Computed values

- cubic TaC, -0.8% equibiaxial strain in (001): r2SCAN softest optical mode frequency at q = 0 (negative if unstable) 525.3 cm-1
- Co2Ag in I4/mmm: r2SCAN (remark: doubtful: it relaxed to a cell whose proportions differ from the given one's by over 8%) softest optical mode frequency at q = 0 (negative if unstable) 127.3 cm-1
- ZrSi5N8 in I-4, #82: PBEsol softest optical mode frequency at q = 0 (negative if unstable) 48.92 cm-1, mean electronic dielectric constant ε∞ 5.485, zero-frequency electronic refractive index (directional average) 2.342, linear birefringence (e-ray index minus o-ray index) 0.025
- K2SrPbI6 in Fm-3m: PET-OMAD-S (machine-learned potential) softest optical mode frequency at q = 0 (negative if unstable) -51.63 cm-1
- InGeBi in Cm, #8: PBEsol softest optical mode frequency at q = 0 (negative if unstable) 19.43 cm-1
- Pb2CaSrSe4 in Imma, #74: MACE-MPA-0 (machine-learned potential) softest optical mode frequency at q = 0 (negative if unstable) 34.89 cm-1
- Ga2AuBa in Cmcm, #63: PBEsol softest optical mode frequency at q = 0 (negative if unstable) 53.32 cm-1
- Zn8S3O2SeTe2 in Pmm2, #25: SevenNet-l3i5 (machine-learned potential) softest optical mode frequency at q = 0 (negative if unstable) 22.00 cm-1
- InS, ultrathin sheet: r2SCAN softest optical mode frequency at q = 0 (negative if unstable) 45.52 cm-1
- PdAg9 in P4/m, #83: SevenNet-0 (machine-learned potential) softest optical mode frequency at q = 0 (negative if unstable) 68.27 cm-1
- AgMg2H5 in Cmcm, #63: PET-MAD-S 1.6 (machine-learned potential) softest optical mode frequency at q = 0 (negative if unstable) -341.3 cm-1
- Al3CuNiPtZr3 in P-6, #174: HSE06 softest optical mode frequency at q = 0 (negative if unstable) 110.0 cm-1
- SnU in R-3m, #166: PBEsol softest optical mode frequency at q = 0 (negative if unstable) 60.22 cm-1
- ZnCu2Cl4 in I-42m, #121: GFN1-xTB (tight binding) softest optical mode frequency at q = 0 (negative if unstable) 69.16 cm-1
- Pt3Ti5 in P4/mmm, #123: MACE-MPA-0 (machine-learned potential) (remark: doubtful: it relaxed to a cell whose proportions differ from the given one's by over 8%) softest optical mode frequency at q = 0 (negative if unstable) 53.08 cm-1
- AgHg2AlS4 in I-42m: PET-OMat-S (machine-learned potential) softest optical mode frequency at q = 0 (negative if unstable) 29.38 cm-1
- Hg2Be2SeTe3 in P3m1: PET-OMat-S (machine-learned potential) softest optical mode frequency at q = 0 (negative if unstable) 21.70 cm-1
- Zr6SiP2 in P-62m, #189: PET-OMAD-S (machine-learned potential) softest optical mode frequency at q = 0 (negative if unstable) 107.5 cm-1
- Au3Li2Er in P4/mmm, #123: SevenNet-l3i5 (machine-learned potential) (remark: not the ground state) softest optical mode frequency at q = 0 (negative if unstable) 44.82 cm-1
- Pb5S2Se2Te in R3m, #160: PET-OMat-S (machine-learned potential) softest optical mode frequency at q = 0 (negative if unstable) 13.65 cm-1
- AlGa6Mg in P4/mmm, #123: PBEsol softest optical mode frequency at q = 0 (negative if unstable) 39.37 cm-1
- MgCaRb2Sb2 in P-4m2, #115: PBEsol softest optical mode frequency at q = 0 (negative if unstable) 58.03 cm-1
- Al4P3As in R3m, #160: GFN1-xTB (tight binding) softest optical mode frequency at q = 0 (negative if unstable) 55.47 cm-1
- Y4Ni4Ga in C2/m: PBEsol softest optical mode frequency at q = 0 (negative if unstable) 83.10 cm-1